First-principles data

1. cubic GaP (No. 216), Ni interstitial at the P-core 90° Shockley partial dislocation, Burgers vector 1/6⟨112⟩, line along ⟨110⟩, glide plane (111), core structure: glide set, with the double-period reconstruction, one defect per 15.4 Å of line: r2SCAN meta-GGA (remark: this method missed its lab check in Si) binding energy to the dislocation in charge state 0 (positive = attractive) 0.81 eV
2. GaN (P63mc), Mg on Ga's site at the threading edge (a-type) dislocation, Burgers vector 1/3⟨11-20⟩, line along [0001], glide plane (1-100), core structure: 8 ring, one defect per 10.4 Å of line: HSE06 on r2SCAN geometries (remark: the same calculation in r2SCAN missed its lab check in Si; the clean core has a lower form, which was corrected for) defect–dislocation binding energy at EF = EV + 0.65 eV, positive for attraction 1.21 eV, defect–dislocation binding energy at EF = EV + 2.84 eV, positive for attraction 1.11 eV
3. cubic GaAs (No. 216), substitutional Be on the Ga site at the Ga core of a Lomer dislocation, Burgers vector 1/2⟨110⟩, line along ⟨110⟩, glide plane (001), core structure: 5/7 ring, one defect per 16.0 Å of line: dielectric-dependent r2SCAN hybrid on r2SCAN geometries (remark: the same calculation in r2SCAN missed its lab check in Si; may be much too strong, as the cell's other dislocations add to the shear; only the best place tried, as it's hardly bound or is repelled; includes the potential of a charged line, which depends on the cell; the crystal between the cell's cores is strongly sheared) binding energy to the dislocation in charge state -1 (positive = attractive) -0.04 eV
4. SiC (P63mc), Cl on C's site at the Si core of the Frank partial of vacancy type, 4H polytype, Burgers vector 1/4[0001], line along ⟨11-20⟩, fault plane (0001), lowest core structure found, one defect per 12.3 Å of line: HSE06 on r2SCAN geometries (remark: the same calculation in r2SCAN missed its lab check in Si; an electronic state is unsure) defect–dislocation binding energy at EF = EV + 0.59 eV, positive for attraction 1.72 eV, defect–dislocation binding energy at EF = EV + 2.27 eV, positive for attraction 3.73 eV
5. InP (F-43m), Ga on P's site at the In core of the 90° Shockley partial, Burgers vector 1/6⟨112⟩, line along ⟨110⟩, glide plane (111), core structure: glide set, with the double-period reconstruction, one defect per 16.7 Å of line: r2SCAN meta-GGA (remark: this method missed its lab check in Si) binding energy to the dislocation in charge state 0 (positive = attractive) 1.76 eV
6. cubic Si (No. 227), Ca interstitial at the 30° Shockley partial dislocation, Burgers vector 1/6⟨112⟩, line along ⟨110⟩, glide plane (111), core structure: glide set, with its core atoms paired along the line, one defect per 15.4 Å of line: HSE06 on r2SCAN geometries (remark: the same calculation in r2SCAN missed its lab check) binding energy to the dislocation in charge state +2 (positive = attractive) 2.52 eV
7. hexagonal AlN (No. 186), interstitial H at the threading screw (c-type) dislocation, screw dislocation, b = [0001], line parallel to b, lowest-energy core configuration found, 1 defect per 10.0 Å of dislocation length: HSE06 on r2SCAN geometries (remark: the same calculation in r2SCAN missed its lab check in Si) binding energy to the dislocation in charge state +1 (positive = attractive) 2.36 eV, binding energy to the dislocation in charge state -1 (positive = attractive) 2.47 eV
8. cubic AlSb (No. 216), Al-site Cd at the 30° Sb-core Shockley partial, Burgers vector 1/6⟨112⟩, line along ⟨110⟩, glide plane (111), core structure: glide set, with its core atoms paired along the line, one defect per 17.5 Å of line: dielectric-dependent r2SCAN hybrid on r2SCAN geometries (remark: the same calculation in r2SCAN missed its lab check in Si; includes the potential of a charged line, which depends on the cell) binding energy to the dislocation in charge state -1 (positive = attractive) 0.45 eV
9. cubic AlAs (No. 216), Al-site Zn in the core of the 30° Al-core Shockley partial, Burgers vector 1/6⟨112⟩, line along ⟨110⟩, glide plane (111), core structure: glide set, with its core atoms paired along the line, one defect per 16.1 Å of line: HSE06 on r2SCAN geometries (remark: the same calculation in r2SCAN missed its lab check in Si; includes the potential of a charged line, which depends on the cell) defect–dislocation binding energy at EF = EV + 0.86 eV, positive for attraction 1.18 eV, defect–dislocation binding energy at EF = EV + 1.83 eV, positive for attraction -0.01 eV
10. cubic AlP (No. 216), Al-site Cd in the core of the 30° Al-core Shockley partial, Burgers vector 1/6⟨112⟩, line along ⟨110⟩, glide plane (111), core structure: glide set, with its core atoms paired along the line, one defect per 15.5 Å of line: dielectric-dependent r2SCAN hybrid on r2SCAN geometries (remark: the same calculation in r2SCAN missed its lab check in Si; includes the potential of a charged line, which depends on the cell) binding energy to the dislocation, positive if they attract, Fermi level 55% of the way up the gap, charge +1 at the core and -1 in the bulk 1.19 eV
11. cubic Rh (No. 225), substitutional Ar (Rh site) at the 1/2⟨110⟩ dislocation of edge character, b = 1/2⟨110⟩, ξ ∥ ⟨112⟩, (111) glide plane, defect repeated periodically every 9.3 Å along the line: r2SCAN on PBEsol geometries (remark: this method missed its lab check in other metals) Eb to the dislocation, positive if attractive 1.56 eV
12. cubic Ta (No. 229), chlorine interstitial at an edge dislocation with Burgers vector b = 1/2⟨111⟩, b = 1/2⟨111⟩, ξ ∥ ⟨112⟩, (110) glide plane, defect repeated periodically every 8.0 Å along the line: RPBE on PBEsol geometries (remark: the same calculation in r2SCAN missed its lab check) Eb to the dislocation, positive if attractive 1.46 eV
13. cubic CdTe (No. 216), missing tellurium atom at the cadmium-terminated core of the 30° Shockley partial, Burgers vector 1/6⟨112⟩, line along ⟨110⟩, glide plane (111), core structure: glide set, unreconstructed, one defect per 18.5 Å of line: r2SCAN meta-GGA (remark: this method missed its lab check in Si) defect–dislocation binding energy at EF = EV + 0.36 eV, positive for attraction -0.12 eV, defect–dislocation binding energy at EF = EV + 1.12 eV, positive for attraction 0.96 eV
14. cubic Au (No. 225), Au-site Bi impurity at the 60° dislocation (b = 1/2⟨110⟩), b = 1/2⟨110⟩, ξ ∥ ⟨110⟩, (111) glide plane, defect repeated periodically every 8.7 Å along the line: RPBE on PBEsol geometries (remark: the same calculation in r2SCAN missed its lab check in other metals) Eb to the dislocation, positive if attractive 0.33 eV
15. C (Fd-3m), Ti on C's site at the Lomer edge dislocation, Burgers vector 1/2⟨110⟩, line along ⟨110⟩, glide plane (001), core structure: 5/7 ring, one defect per 10.1 Å of line: r2SCAN meta-GGA (remark: this method missed its lab check in Si; the crystal between the cell's cores is strongly sheared) defect–dislocation binding energy at EF = EV + 0.05 eV, positive for attraction 6.96 eV, defect–dislocation binding energy at EF = EV + 3.5 eV, positive for attraction 8.15 eV
16. cubic GaSb (No. 216), Ga-site B at the 90° Sb-core Shockley partial, Burgers vector 1/6⟨112⟩, line along ⟨110⟩, glide plane (111), core structure: glide set, with the double-period reconstruction, one defect per 17.3 Å of line: HSE06 on r2SCAN geometries (remark: the same calculation in r2SCAN missed its lab check in Si; an electronic state is unsure) defect–dislocation binding energy at EF = EV + 0.1 eV, positive for attraction 0.37 eV, defect–dislocation binding energy at EF = EV + 0.58 eV, positive for attraction 0.63 eV
17. W (Im-3m), Nb on W's site at the 1/2⟨111⟩ 71° mixed dislocation, Burgers vector 1/2⟨111⟩, line along ⟨111⟩, glide plane (110), one defect per 8.2 Å of line: DFT (PBEsol) (remark: the same calculation in r2SCAN missed its lab check) Eb to the dislocation, positive if attractive 0.31 eV
18. cubic Nb (No. 229), molybdenum replacing niobium at the pure screw (1/2)⟨111⟩ dislocation, dislocation with b = 1/2⟨111⟩ lying along ⟨111⟩, defect–image distance 8.5 Å along the line: DFT (PBEsol) (remark: the same calculation in r2SCAN missed its lab check in other metals; only the best place tried, as it's hardly bound or is repelled) Eb to the dislocation, positive if attractive -0.01 eV
19. cubic Ag (No. 225), substitutional Hf (Ag site) at the 1/2⟨110⟩ dislocation of edge character, b = 1/2⟨110⟩, ξ ∥ ⟨112⟩, (111) glide plane, defect repeated periodically every 9.9 Å along the line: r2SCAN on PBEsol geometries (remark: this method missed its lab check) Eb to the dislocation, positive if attractive 0.05 eV
20. cubic Ge (No. 227), F interstitial at the perfect screw dislocation, Burgers vector 1/2⟨110⟩, line along ⟨110⟩, core structure: glide set, reconstructed with a double period, one defect per 16.1 Å of line: r2SCAN meta-GGA (remark: this method missed its lab check in Si) defect–dislocation binding energy at EF = EV + 0.05 eV, positive for attraction 1.00 eV, defect–dislocation binding energy at EF = EV + 0.15 eV, positive for attraction 0.80 eV